Computed values

Compound; Symmetry; System; Theory; Remark; Result
monoclinic Mn2Ti3ZrSc2P4; Cm; -; DFT (PBEsol); -; magnetization M 0.24 μB/atom
LiCl2; P-1; Mg substituting for Li, 1 in 8; GW (G0W0@r2SCAN); doubtful; calculated largest energy gap near the Fermi level 3.564 eV
orthorhombic WRuO5; Amm2; -; PET-MAD-S 1.6 (machine-learned potential); -; cell volume per atom 12.9 Å³ per atom
orthorhombic Ni2Pt3Co3; Immm; -; hybrid DFT (HSE06); doubtful: the cells may be in different spin or electronic states, so their differences needn't come from the stated change; magnetization M 1.12 μB/atom